We ran r2SCAN + SOC on C7H7NO2 in P21, monoclinic and found that its spin splitting of the valence band is 2 meV and its CB spin splitting is 0.00 meV.
We ran r2SCAN+rVV10 on intermetallic Ca11Bi10 in I4/mmm, tetragonal and found that its formation energy per atom is -0.98 eV/atom.
We ran r2SCAN+rVV10 on BiAlS in C2/m and found that its plasma energy is 3.89 eV, its Fermi velocity v_F (rms) is 14.7 ×10⁵ m/s, its resistivity–mean free path product (ρλ) is 47.6 ×10⁻¹⁶ Ω m², its minimum plasma frequency is 0.18 eV, its maximum plasma energy ħω_p is 6.72 eV and its resistivity scaling figure of merit ρλ for the best axis is 15.9 ×10⁻¹⁶ Ω m².
When AgZnF6 in P-31c is calculated with r2SCAN shifted to the HSE06 gap, the n_∞ is 2.47, the high-frequency relative permittivity is 6.10, the optical constant n at 589 nm is 2.77, the optical anisotropy Δn in the long-wavelength limit is 0.233, the birefringence at 589 nm is 1.299 and the direct absorption onset at α = 1 μm⁻¹ is 1.67 eV.
When SmHoO2Se in P21/m, monoclinic is calculated with HSE06 (remark: 4f levels left out), the theoretical smallest direct gap is 3.78 eV.
We ran r2SCAN shifted to the HSE06 gap on Mg2SeS in P-4m2, tetragonal and found that its direct absorption onset at α = 1 μm⁻¹ is 3.90 eV, its theoretical absorption edge offset above E_g is 0.07 eV, its direct absorption onset at α = 10 μm⁻¹ is 5.09 eV, its optical absorption coefficient for vertical transitions at a wavelength of 589 nm is 0.00 per μm and its theoretical maximum power conversion efficiency of a 0.5 μm thick solar cell from direct absorption is 0.1 %.
We ran r2SCAN+U on PbFe2O(BO3)2 in R32, rhombohedral and found that its density of states effective mass for electrons is 28 m₀, its N_c at room temperature is 3.7e+21 per cm³, its gap to the next-higher conduction band in the same spin channel is 0.00 eV, its hole mass is 5.2 m₀, its density-of-states mass m_d* for holes is 9.3 m₀ and its N_V (300 K) is 7.1e+20 per cm³.
We ran r²SCAN on scandium gallium silicide (Sc2GaSi) in P21/m, monoclinic and found that its average net Bader charge per Sc atom is 1.49 e, its average net Bader charge per Ga atom is -1.31 e and its average net Bader charge per Si atom is -1.67 e.